Calculated properties

a-InGaZnO (In:Ga:Zn = 1:3:2), Zn atom (neighbours O at 1.92, 1.92, 1.96 and 2.00 Å; nearest metal Zn at 2.80 Å; 2.57 Å from the defect) at an O vacancy (charge +1; the missing O was bonded to 2 In, 1 Ga and 1 Zn; nearest metals In at 1.7 Å, Ga at 1.8 Å, Zn at 2.6 Å, In at 2.6 Å and Ga at 3.7 Å) by DFT-r2SCAN (remark: not checked against measurements; a learned potential made the glass; the isotropic part lacks core polarization; this form is never the stable one in HSE06) → ⁶⁷Zn isotropic hf coupling -9.7 MHz, principal value of A(⁶⁷Zn) with the smallest magnitude -8.6 MHz, intermediate-magnitude principal component of the zinc-67 hyperfine interaction -9.8 MHz, largest-magnitude principal value of the ⁶⁷Zn hyperfine tensor -10.7 MHz